Simulation summary

| compound | symmetry | case | functional | remark | defect formation energy [eV] |
|---|---|---|---|---|---|
| Al4P2AsSb | I-4 | neutral As-on-Sb antisite, 40-atom cell, from the pure elements | LAK | doubtful: it includes the strain energy of another functional's geometry | -1.05 |
| ordered PbS$_{0.125}$Se$_{0.875}$ | Pmmm | neutral S$_{\mathrm{Se}}$ defect (site 3 of 4), 32-atom cell, μ$_{i}$ = μ$_{i}$(pure element) | r2SCAN | - | 0.05 |
| FeNiB | Pmma | neutral v$_{\mathrm{B}}$ defect (next to 3 Fe and 6 Ni), 36-atom cell, μ$_{i}$ = μ$_{i}$(pure element) | r2SCAN+rVV10 | doubtful: it includes the strain energy of another functional's geometry | 1.45 |
| ScCoPdZn | F$\bar{4}$3m | neutral v$_{\mathrm{Sc}}$ defect, 32-atom cell, μ$_{i}$ = μ$_{i}$(pure element) | HSE06 | doubtful: it includes the strain energy of another functional's geometry | 3.60 |